formula  symmetry  functional  remark  calculated bandgap [eV]
Cs4MgF6  R-3c  HSE  -  7.22
CaSi2B2O8  Pnma  HSE  -  7.68
Er2MgSe4  Pnma  HSE  4f levels left out  2.89
Nb₂Te₂S  P2₁/m  r²SCAN+rVV10  -  0.00
Er₂SiI₂  R3̄m  HSE06+D3  4f levels left out  0.29
K2CuCl3  Pnma  HSE  -  3.96
Bi₁₆Ge₁₆RuTe₄₇  P1  r²SCAN+rVV10  -  0.00
TiV₂C₂  R3̄m  r²SCAN  -  0.00